monolayer MoS2, with one top S in 16 missing, etch step NF3(g) → F (on 2 Mo) + NF2 (near the surface, with no covalent bond to it) (NF3 breaking its N-F bond), supercell cross-section 1.40 nm² by r²SCAN+rVV10 (remark: the path was followed in a higher electronic state; charges from the smooth valence density) => total Bader charge Q of the gas-derived atoms in the adsorbed-product structure -0.74 e
amorphous SiO₂ with a surface OH density of 4.1 nm⁻², etch step (*O)2Si(OH)2 + H2O(g) → (*O)Si(OH)3 + *OH (H2O breaking the Si-O back bond; once the site has reacted with 1 H2O), at the silicon atom originally bound to oxygen at 1.61, 1.63, 1.63 and 1.63 Å, with the 1.63 Å bond being cleaved, 1.45 nm² slab model by r²SCAN+rVV10 (remark: one patch of a glass that a learned potential made; one site of one small amorphous model; the surface is metastable, as it has a lower form; charges from the smooth valence density) => total Bader charge Q of the gas-derived atoms in the adsorbed-product structure -0.10 e
(0001) face of beta-Si₃N₄ bearing 6.0 fluorine atoms and 6.0 NH groups per square nanometer, etch step (*N)2SiF2 + HF(g) → (*N)SiF3 + *NH (HF breaking the Si-N back bond; once the site has reacted with 1 HF; the site also has a dative bond to *NH2), supercell cross-section 1.50 nm² by r²SCAN+rVV10 (remark: other bonds change too; charges from the smooth valence density) => total Bader charge Q of the gas-derived atoms in the adsorbed-product structure -0.38 e
fluorinated C-type (bixbyite) In₂O₃(111) with 3.4 μ-F per nm², etch step *InF2 + HF(g) → *InF2-F + H (on 1 O) (HF splitting its H-F bond), supercell cross-section 1.78 nm² by r²SCAN+rVV10 (remark: charges from the smooth valence density) => total Bader charge Q of the gas-derived atoms in the adsorbed-product structure -0.04 e
bare α-Al₂O₃(1-102) slab, etch step HBr(g) → Br (on 1 Al) + H (on 1 O) (HBr splitting its H-Br bond, starting over Al and O), supercell cross-section 1.22 nm² by r²SCAN+rVV10 (remark: charges from the smooth valence density) => total Bader charge Q of the gas-derived atoms in the adsorbed-product structure -0.13 e
GaN(10-10) passivated with a single OH on every outermost Ga and a single H on every outermost N, etch step *NH + HCl(g) → Cl (on 1 Ga) + *NH-H (HCl splitting its H-Cl bond), supercell cross-section 0.99 nm² by r²SCAN+rVV10 (remark: charges from the smooth valence density) => total Bader charge of the atoms that came from the gas (after the step, with any gaseous product gone) -0.19 e
fluorinated monoclinic ZrO2(-111), with 18.0 F per nm², etch step *ZrF4 + HCl(g) → *ZrF4-Cl + H (on 1 O) (HCl splitting its H-Cl bond), at a site with one Zr that starts bonded to O at 1.97, O at 1.99, O at 2.24, F at 2.02, F at 2.07, F at 2.16 and F at 2.36 Å, 1.33 nm² cell by r²SCAN+rVV10 (remark: the product is barely a minimum; the surface is metastable, as it has a lower form; charges from the smooth valence density) => total Bader charge Q of the gas-derived atoms in the adsorbed-product structure 0.13 e
bare MgO(100), etch step HF(g) → F (on 1 Mg) + H (on 1 O) (HF splitting its H-F bond, starting over Mg and O), 1.41 nm² cell by r²SCAN+rVV10 (remark: charges from the smooth valence density) => total Bader charge Q of the gas-derived atoms in the adsorbed-product structure -0.17 e
4H-SiC(0001) slab whose top-layer Si atoms are each capped with a single H, etch step (*C)3SiH + HCl(g) → (*C)2SiHCl + *CH (HCl breaking the Si-C back bond), supercell cross-section 0.98 nm² by r²SCAN+rVV10 (remark: on the hexagonally stacked one of this polytype's two terraces; charges from the smooth valence density) => transition-state Bader charge summed over all atoms of the incoming gas -0.29 e, total Bader charge Q of the gas-derived atoms in the adsorbed-product structure -0.86 e